First-principles data

- HfPd2Cu (P4/mmm): DFT-r2SCAN density of states within about 0.4 eV of the Fermi level 0.299 states/eV per atom
- In7Sn5 (Pmm2): DFT (LDA) density of states within about 0.4 eV of the Fermi level 0.462 states/eV per atom
- ScTl2SbTe4 (P2/m), Hg substituting for Tl (site 1 of 2), 1 in 8: DFT-PBEsol substitution energy 0.54 eV
- CaRuSn (100) (P4/nmm, #129), 9.0 Å film: DFT-r2SCAN work function 3.61 eV
- Ba2ScO4 (I4/mmm), (100) surface, 4.1 Å film: DFT-HSE06 density of states within about 0.2 eV of the Fermi level 0.585 states/eV per atom
- CaPtGa5 (P4/mmm, #123): SCAN+rVV10 density of states within about 0.4 eV of the Fermi level 0.279 states/eV per atom
- ZrHgS2 (C2/c), (100) surface, 12.4 Å film: BLYP (remark: doubtful: it includes the strain energy of another functional's geometry) surface energy 0.36 J/m2
- ScAuSn (10-10) (P6_3mc, #186), 15.7 Å film: GAM density of states within about 0.2 eV of the Fermi level 0.403 states/eV per atom
- Zr2NbAu (110) (P4/mmm, #123), 7.3 Å film: DFT-r2SCAN mean distance to the nearest neighbour 2.883 Å, distance between the film's outermost nuclei 4.821 Å, shortest distance between two atoms 2.824 Å
- LaY3Co2In2 (Cm): DFT-r2SCAN computed band gap 0.00 eV
- SrCd2Ge2 (I4/mmm, #139), Sb substituting for Ge, 1 in 10: DFT-r2SCAN lattice constant a 4.514 Å, lattice constant c 12.02 Å, mean distance from the doped site to its 5 nearest neighbours 2.948 Å, change in volume per atom 2.313 %
- LuScAg4O8 (I-4, #82): TM density of states within about 0.4 eV of the Fermi level 0.517 states/eV per atom
- Cd4Zn2S3Te3 (P3m1, #156), Hg substituting for Cd (site 2 of 4), 1 in 12: MS0 (remark: doubtful: it includes the strain energy of another functional's geometry) substitution energy 0.88 eV
- Ba4Se2IBr (P2/m, #10), neutral H interstitial defect, 32-atom cell: DFT-r2SCAN density of states within about 0.4 eV of the Fermi level 0.421 states/eV per atom
- Sr2Pd3AlSi4 (C222, #21): MVS density of states within about 0.4 eV of the Fermi level 0.348 states/eV per atom
- Ta2RuFe3 (10-10) (P6_3/mmc, #194), 4.1 Å film: DFT-HSE06 density of states within about 0.2 eV of the Fermi level 0.478 states/eV per atom, spin polarisation near the Fermi level 14.67 %, largest spin moment on one atom 3.337 μB
- Ta3TiC4 (100) (I4/mmm, #139), 8.8 Å film: DFT-r2SCAN density of states within about 0.2 eV of the Fermi level 0.267 states/eV per atom
- Fr4ZrTe4 (Fmm2, #42): DFT-HSE06 computed band gap 2.87 eV
- TaNb2Mo2Si10 (010) (Fmmm, #69), 8.0 Å film: MACE-MPA-0 (machine-learned potential) surface energy 2.13 J/m2
- Mg7AgSi4 (P-1, #2), close pair: DFT-PBEsol density of states within about 0.4 eV of the Fermi level 0.279 states/eV per atom, interaction energy of the pair (negative for attraction) 0.078 eV
- UNi2Ge2 (I4/mmm, #139), La substituting for U, 1 in 6: DFT-PBEsol lattice constant a 4.047 Å, lattice constant c 9.540 Å, mean distance from the doped site to its 16 nearest neighbours 3.162 Å, change in volume per atom 1.524 %
- ω-WB2: MS1 density of states within about 0.4 eV of the Fermi level 0.259 states/eV per atom
- Ni3In2Se2 shandite, S substituting for Se, 1 in 8: DFT-PBEsol density of states within about 0.4 eV of the Fermi level 0.498 states/eV per atom
- TiNiCu2, (001) slab, about 10 Å thick ({001} on the underlying tetragonal axes), with Ag for the outermost Cu: DFT-PBEsol mean distance to the nearest neighbour 2.565 Å, height between the outermost atoms 9.999 Å, distance from a replaced site to the nearest atom of the rest of the film 2.835 Å